First-principles data

When BaCu$_{2}$SiS$_{3}$Se [P1] is calculated with AK13, the conduction-band effective mass is 0.65 m0.
When BaLuO$_{6}$I [P312] (ε$_{biax}$ = +3% in the (0001) plane) is calculated with hybrid DFT (HSE06), the average volume per atom is 17.0 Å³/atom.
We ran AM05 on Sr$_{2}$CdSb$_{2}$ [Cmc2$_{1}$] (uniaxial strain ε = -1% along [001]) and found that its E$_{strained}$ − E$_{unstrained}$ is 0.294 meV per atom and its uniaxial stress σ (positive in tension) is -0.217 GPa.
We ran r²SCAN-L on TiNi4 [I4/m] and found that its formation energy is -0.28 eV/atom.